formula & space group & system & method & remark & result \\
\hline
gaseous Co(OSi(NH2)3)(CO)2 & - & - & r2SCAN-D4//ωB97X-D3(BJ) & a ground state's spin is unsure & energy of the singlet relative to the triplet -13.3 kJ/mol \\
the reaction RhCp(CO)2* + O* → RhCp(CO)* + CO2* on Rh(211) & - & - & rev-vdW-DF2 & the saddle is only one stage's, and another may be higher; the barrier may be far too high, as the path may not begin at the reactant's lowest pose; DFT didn't follow the whole path & Rh-C distance in the transition state (breaking bond) 2.90 Å; C-O distance in the transition state (forming bond) 1.82 Å; magnitude of the transition state's imaginary frequency (rigid slab) 418 cm-1; net Bader charge on the adsorbate in the transition state -1.08 e; zero-point correction to the forward barrier -0.07 eV \\
Na$_2$CdPb & No. 216 & crystal structure from r2SCAN & r2SCAN + spin-orbit coupling + Boltzmann transport with a constant mean free path & the same calculation in r2SCAN missed its lab check & ordinary weak-field Hall coefficient at 295 K (negative if electron-like) -49.9 ×10⁻¹⁰ m³/C \\
MeNCH2 adsorbed on α-cristobalite SiO2(101) with 4.9 single silanols per nm² & - & not dissociated, surface concentration 0.61E14 cm-2 & RPBE-D3//r2SCAN+rVV10 & the same calculation in r2SCAN+rVV10 missed its lab check & adsorption energy (negative if bound) -0.71 eV \\
the reaction BHOC(CF3)(CHC(CF3)(O))* → BOC(CF3)(CHC(CF3)(O))* + H* on Cu(111) & - & - & rev-vdW-DF2 & - & B-H distance in the transition state (breaking bond) 1.79 Å; magnitude of the transition state's imaginary frequency (rigid slab) 651 cm-1; net Bader charge on the adsorbate in the transition state -0.45 e; zero-point correction to the forward barrier -0.07 eV \\
sapphire (Al$_2$O$_3$) & - & rhodium interstitial (Rh$_{\mathrm{i}}$), overall spin moment 1 μB when the defect charge is 0, 0 μB when it is -1 & DD-r2SCAN & one vibration describes it poorly; such values missed their lab check & Huang Rhys factor (charge 0, from the geometry of charge -1) 83; effective phonon energy (charge 0, along the 0/-1 configuration coordinate) 23 meV; Huang Rhys factor (charge -1, from the geometry of charge 0) 58; effective phonon energy (charge -1, along the 0/-1 configuration coordinate) 29 meV; emission width at 0 K (electron capture at charge 0) 0.50 eV; emission width at 0 K (hole capture at charge -1) 0.56 eV \\
Chevrel phase LiMo6Se8 & R-3 & r2SCAN structure & LAK + Boltzmann transport with a constant mean free path & not checked against measurements & transverse orbital magnetoresistance Δρ/ρ (averaged over three axes, with field times mean free path at 100 T nm) 1.4 %; transverse orbital magnetoresistance Δρ/ρ (averaged over three axes, with field times mean free path at 1000 T nm) 46 %; longitudinal orbital magnetoresistance Δρ/ρ (averaged over three axes, with field times mean free path at 100 T nm) 0.80 %; longitudinal orbital magnetoresistance Δρ/ρ (averaged over three axes, with field times mean free path at 1000 T nm) 20 % \\
rutile TiO$_2$ supercell (8 formula units) containing 1 oxygen vacancy and 2 Ga substituting for Ti & - & lowest-energy config. found, film: (110), biaxial strain: +2%, SG P1, axes: ideal rutile with a ≤ b, single domain, const. strain, T = 0 K & r2SCAN+rVV10 with PBEsol's Born charges and ε∞ & this method missed its lab check; for one orientation of the dopants; the cell is polar, so this may be a frozen ferroelectric's response; undoped rutile TiO2 comes out much too soft & permittivity between fields of ±1 MV/cm (normal to the film) 52.3; polarization induced by 1 MV/cm (normal to the film, in the stiffer sense) 4.40 μC/cm²; energy density stored at 1 MV/cm (normal to the film, in the stiffer sense) 2.16 J/cm³ \\
gas-phase oxidative-addition pathway from Mo(CO)₅ + SiH₄ to MoH(SiH₃)(CO)₅ & - & - & CCSD(T)//ωB97X-D3(BJ) & the same calculation in ωB97M-V missed its lab check on transition metals' reaction enthalpies; a species has a lower, rearranged form & reaction enthalpy at 298 K -26.5 kJ/mol \\
amorphous In-Zn oxide (In:Zn = 5:1) & - & O atom (bonded to 3 In at 2.07 to 2.22 Å), defect-free, quenched sample 2 & HSE06 on r2SCAN geometries & such values missed their lab check; a learned potential made the glass & quadrupole coupling C_Q of ¹⁷O 4.41 MHz \\
low-density non-crystalline InGaZnO$_4$ (mass density 5.24 g/cm³) & - & Zn atom (neighbours O at 1.93, 2.06, 2.18 and 2.30 Å; H at 1.78 Å; nearest metal Zn at 2.82 Å; 1.78 Å from the defect) at an O vacancy holding one H (charge 0; as H on metal; the missing O was bonded to 1 Ga and 2 Zn; nearest metals Ga at 1.8 Å, Zn at 1.9 Å, Zn at 2.1 Å, Zn at 2.8 Å and Zn at 3.8 Å) & HSE06 on r2SCAN geometries & a learned potential made the glass; it may ionize in a larger cell; this form is never the stable one in HSE06 & net s spin on the atom (in its PAW sphere) 0.012 electrons; net p spin on the atom (in its PAW sphere) 0.010 electrons; net d spin on the atom (in its PAW sphere) 0.005 electrons \\
Si dangling bond backed by two C and one N near the nitrided SiO$_2$/4H-SiC(11$\bar{2}$0) interface & - & 0.6 Å into the 4H-SiC from interface 2, total charge 0, reaction: Si• + NH3 → Si-NH2 + H & LC-ωPBE & one path at one site in one model; the bonds that change differ from those named; an end point may not be fully relaxed; not checked against measurements & forward barrier 1.67 eV; reverse barrier 0.71 eV; reaction energy (final less initial state) 0.96 eV \\